DFT results

Pt$_{3}$Ti$_{2}$Zr$_{3}$ (P6$_{3}$/mcm, no. 193), neutral Zr self-interstitial, cell size N$_{atoms}$ = 32 / DFT (PBEsol) / D(E) averaged from about 0.4 eV below to about 0.4 eV above E$_{F}$: 1.045 states/eV per atom
Mo$_{2}$Ti$_{2}$S$_{7}$Te (P3m1, no. 156), neutral vacant S site (site 4 of 7), cell size N$_{atoms}$ = 36 / r2SCAN+D3(BJ) / D(E) averaged from about 0.4 eV below to about 0.4 eV above E$_{F}$: 0.376 states/eV per atom / spin polarization ratio near the Fermi energy: 20.69 % / maximum spin magnetic moment on a single atom: 0.521 μ_B
ZnTi$_{2}$N MAX phase, Bi substitutional on Ti, 25% Bi doping / hybrid DFT (HSE06) / D(E) averaged from about 0.4 eV below to about 0.4 eV above E$_{F}$: 0.332 states/eV per atom
Ru$_{3}$MoTi$_{4}$ (P4/mmm, no. 123) / MS-PBEl / D(E) averaged from about 0.4 eV below to about 0.4 eV above E$_{F}$: 0.546 states/eV per atom